First-principles data

We ran ωB97X-D3(BJ) on the transition state of the gas-phase abstraction RhCl3 + GeH3 → RhCl2 + GeH3Cl (doublet path, step 1 of 2) and found that its r_Rh–Cl (bond cleaved in the reaction) is 2.26 angstrom, its Mayer bond order of the Rh–Cl bond broken in the reaction is 0.79, its Ge-Cl bond distance (bond that forms during the reaction) is 2.38 angstrom and its Ge-Cl Mayer bond order (bond formed by the reaction) is 0.54.

We ran ωB97X-D3(BJ) on the reactant complex of the gas-phase protolysis RhCl(CO)2 + CH3CH2OH → Rh(CH3CH2O)(CO)2 + HCl (singlet) and found that its r_Rh–Cl (bond cleaved in the reaction) is 2.32 angstrom, its Mayer bond order of the Rh–Cl bond broken in the reaction is 0.71, its r_H–O (bond cleaved in the reaction) is 0.98 angstrom, its Mayer bond order of the H–O bond broken in the reaction is 0.90, its Rh-O bond distance (bond that forms during the reaction) is 2.14 angstrom and its Rh-O Mayer bond order (bond formed by the reaction) is 0.32.

We ran ωB97X-D3(BJ) on the pre-reaction complex of the gas-phase ligand exchange RhCl3 + BBr3 → RhBrCl2 + BBr2Cl (singlet spin state) and found that its r_Rh–Cl (bond cleaved in the reaction) is 2.21 angstrom, its Mayer bond order of the Rh–Cl bond broken in the reaction is 1.02, its r_B–Br (bond cleaved in the reaction) is 1.91 angstrom, its Mayer bond order of the B–Br bond broken in the reaction is 1.22, its Rh-Br bond distance (bond that forms during the reaction) is 2.63 angstrom and its Rh-Br Mayer bond order (bond formed by the reaction) is 0.37.

When the RhCl(CO)2···GeH3 pre-reaction complex for gas-phase abstraction leading to Rh(CO)2 + GeH3Cl (doublet spin state) is calculated with ωB97X-D3(BJ), the r_Rh–Cl (bond cleaved in the reaction) is 2.27 angstrom, the Mayer bond order of the Rh–Cl bond broken in the reaction is 0.89, the Ge-Cl bond distance (bond that forms during the reaction) is 3.16 angstrom and the Ge-Cl Mayer bond order (bond formed by the reaction) is 0.06.

We ran ωB97X-D3(BJ) on the vapor-phase ligand metathesis of RhCl(CO)2 with GeH4 giving RhH(CO)2 and GeH3Cl and found that its first reactant's reacting Rh–Cl bond length is 2.24 angstrom, its Rh-Cl Mayer BO (reacting bond, reactant 1) is 0.84, its net charge on the Rh atom in reactant 1 by Hirshfeld partitioning is 0.27 e, its reacting Ge-H bond distance in reactant 2 is 1.53 angstrom, its Ge–H Mayer bond order in the second reactant (reacting bond) is 0.96 and its q(Ge) (Hirshfeld, second reactant) is 0.24 e.

When the gas-phase protolysis RhCl(CO)2 + CH3C(O)OH → Rh(CH3C(O)O)(CO)2 + HCl is calculated with ωB97X-D3(BJ), the first reactant's reacting Rh–Cl bond length is 2.24 angstrom, the Rh-Cl Mayer BO (reacting bond, reactant 1) is 0.84, the net charge on the Rh atom in reactant 1 by Hirshfeld partitioning is 0.27 e, the reacting H-O bond distance in reactant 2 is 0.97 angstrom and the H–O Mayer bond order in the second reactant (reacting bond) is 0.95.

We ran ωB97X-D3(BJ) on the RhCl3···GeH3 pre-reaction complex for gas-phase abstraction leading to RhCl2 + GeH3Cl (doublet spin state) and found that its r_Rh–Cl (bond cleaved in the reaction) is 2.16 angstrom, its Mayer bond order of the Rh–Cl bond broken in the reaction is 1.10, its Ge-Cl bond distance (bond that forms during the reaction) is 3.06 angstrom and its Ge-Cl Mayer bond order (bond formed by the reaction) is 0.04.

We ran ωB97X-D3(BJ) on the Rh(C2H5)2Cl + Zn(C2H5)2 → Rh(C2H5)3 + Zn(C2H5)Cl ligand-exchange transition state in the gas phase (singlet PES) and found that its breaking rhodium–chlorine bond distance is 2.37 angstrom, its Mayer bond order of the breaking Rh–Cl bond is 0.86, its breaking zinc–carbon bond distance is 2.40 angstrom, its Mayer bond order of the breaking Zn–C bond is 0.23, its r(Rh–C) for the bond being formed is 2.05 angstrom and its Mayer bond order of the forming Rh-C bond is 0.85.